Task: estimate the HSE12s result for a (0001) slab of rhombohedral Sc4Ir3 in No. 166 (14.6-Å-thick slab).
Answer: calculated energy gap 0.00 eV

Task: estimate the HSE06 result for a (1 0 0) slab of monoclinic Ba4SbI5 in No. 12 (10.1-Å-thick slab).
Answer: calculated minimum direct band gap 2.155 eV

Q: What does PBEsol give for orthorhombic CdZnSeTe in No. 24?
A: The calculated largest energy gap near the Fermi level is 0.725 eV and the calculated E_LUMO − E_HOMO is 0.725 eV.

Q: What does vdW-DF-C09 give for orthorhombic Ba4Y4Sb3As in No. 38 (remark: doubtful: it includes the strain energy of another functional's geometry)?
A: The E_f is -0.95 eV per atom.

Q: What does MS1 give for a (1 0 0) slab of orthorhombic PdAu in No. 51 (4.7-Å-thick slab) (remark: doubtful: it includes the strain energy of another functional's geometry)?
A: The specific surface energy is 1.18 J/m^2.

Task: estimate the r²SCAN result for neutral palladium on the zirconium site (Pd_Zr) (12-fold site) in trigonal Zr6PdTe2 in No. 157 (27-atom host supercell).
Answer: electronic DOS in a window of about ±0.4 eV centered on the Fermi energy 0.662 states/eV per atom

Task: estimate the HSE06 result for a (10-10) slab of hexagonal Rb2NaAs in No. 194 (9.3-Å-thick slab).
Answer: mean nearest-neighbour distance 3.061 angstrom, slab thickness between the outermost nuclei 9.009 angstrom and minimum atomic pair distance r_min 2.726 angstrom

Task: estimate the PBEsol result for a (0 1 0) slab of monoclinic YSeO3F in No. 11 (3.5-Å-thick slab).
Answer: specific surface energy 0.54 J/m^2

Q: What does r2SCAN+SOC give for a neutral carbon interstitial (C_i) in tetragonal PtCu6 in No. 139 (35-atom host supercell)?
A: The electronic DOS in a window of about ±0.4 eV centered on the Fermi energy is 0.290 states/eV per atom.

Q: What does LDA give for tetragonal Hg2ZnTe3 in No. 119?
A: The calculated E_LUMO − E_HOMO is 0.000 eV.

Q: What does HSE06 give for a neutral Ni vacancy in LaPdNiSb2 in P4/nmm (30-atom cell)?
A: The electronic DOS in a window of about ±0.4 eV centered on the Fermi energy is 0.352 states/eV per atom.

Q: What does HSE06 give for As substituting for Pb in Yb2Au2Pb in P4/mbm (1 in 6) (remark: doubtful)?
A: The energy of substitution is -0.19 eV.

Q: What does r2SCAN+SOC give for a neutral Ta-on-W antisite (8-fold site) in Ta5W4Pd in P4/mmm (40-atom cell, from the pure elements) (remark: doubtful: it includes the strain energy of another functional's geometry)?
A: The E_f is 0.16 eV.

Task: estimate the PBEsol result for tetragonal Sr2InAg4Ga3 in No. 115.
Answer: calculated energy gap 0.00 eV

In experiments on bulk PdSe (P42/m), the band gap is 0.2 eV (thermal gap).
Q: What does r²SCAN give for a (1 0 1) slab of tetragonal palladium(II) selenide (PdSe) in No. 131 (6.3-Å-thick slab)?
A: The calculated energy gap is 0.42 eV.

Task: estimate the r²SCAN result for rhombohedral FrK2Ag3Bi2 in No. 166.
Answer: m_h* (harmonic average over directions) 0.485 m_0, Hill shear modulus 10.55 GPa, Young's modulus (Voigt–Reuss–Hill average) 26.67 GPa, C11 31.86 GPa, C12 12.81 GPa and C13 13.43 GPa

Task: estimate the HSE06 result for a (1 0 0) slab of tetragonal TiAu4 in No. 87 (6.5-Å-thick slab).
Answer: electronic DOS in a window of about ±0.2 eV centered on the Fermi energy 0.545 states/eV per atom

Task: estimate the PBEsol+DMFT result for orthorhombic Co5Cu2 in No. 71.
Answer: largest paramagnetic-state d-shell local moment at long times 1.000 μB, largest unscreened (instantaneous) d-shell local moment 1.663 μB and quasiparticle mass enhancement factor m*/m_b 2.705

Q: What does vdW-DF2 give for rutile VO2 in P42/mnm?
A: The net magnetic moment μ is 0.33 μ_B/atom.

Task: estimate the HSE06 result for a (11-20) slab of trigonal MnCu3Al6 in No. 156 (8.2-Å-thick slab).
Answer: WF 4.45 eV

Task: estimate the r²SCAN result for a magnesium-for-indium substitution (Mg_In) (site 3 of 4) in monoclinic In4Al3As2Sb5 in No. 8 (1 in every 12 substituted).
Answer: lattice parameter along the a axis 7.624 angstrom, unit cell dimension b 4.402 angstrom, c lattice constant 25.63 angstrom, average distance from the impurity site to the 4 nearest atoms 2.754 angstrom and relative change in mean atomic volume -0.559 %

Q: What does LDA give for a neutral vacant scandium site (Va_Sc) in tetragonal ScPt2Zn in No. 123 (32-atom simulation cell, with respect to the elemental phases) (remark: doubtful: it includes the strain energy of another functional's geometry)?
A: The E_f is 5.01 eV.

Task: estimate the HSE06 result for monoclinic CsRbNa2Zn2S4 in No. 5.
Answer: calculated energy gap 3.44 eV

Task: estimate the HSE03 result for the (110) surface of Ta2WCu in P4/mmm (11.5 Å film).
Answer: calculated energy gap 0.00 eV

Task: estimate the PET-MAD-S 1.6 (machine-learned potential) result for a cadmium-for-magnesium substitution (Cd_Mg) (8-fold site) in hexagonal Mg5Au3 in No. 193 (1 in every 20 substituted).
Answer: energy of substitution 0.41 eV

Q: What does PBEsol give for a (010)-oriented slab of Au4AgSn (about 13 Å thick, orientation given in the ordered crystal's axes, with palladium in place of the outermost gold)?
A: The electronic DOS in a window of about ±0.2 eV centered on the Fermi energy is 0.366 states/eV per atom.

Task: estimate the r²SCAN result for rhombohedral RbAgF2 in No. 166.
Answer: lattice parameter along the a axis 4.032 angstrom and c lattice constant 21.07 angstrom

Task: estimate the M06-SX result for a germanium-for-aluminum substitution (Ge_Al) (next to 8 Al and 4 V) in tetragonal TaVAl6 in No. 123 (8.33% Ge-doped).
Answer: electronic DOS in a window of about ±0.4 eV centered on the Fermi energy 0.175 states/eV per atom

Q: What does HSE06 give for monoclinic CdHg7S4Se4 in No. 6?
A: The calculated largest energy gap near the Fermi level is 0.219 eV and the calculated E_LUMO − E_HOMO is 0.219 eV.

Q: What does r²SCAN give for hexagonal HfNb2AlC2 in No. 194?
A: The E_f is -0.80 eV per atom.

Q: What does r²SCAN give for a (11-20) slab of rhombohedral Sr2RhGa in No. 160 (4.3-Å-thick slab)?
A: The specific surface energy is 0.62 J/m^2.

Q: What does SOGGA give for orthorhombic Ti8Al7Ge in No. 69 (middle one of the dopant pairs) (remark: doubtful: it includes the strain energy of another functional's geometry)?
A: The defect pairing energy (negative when pairing is favourable) is 0.045 eV.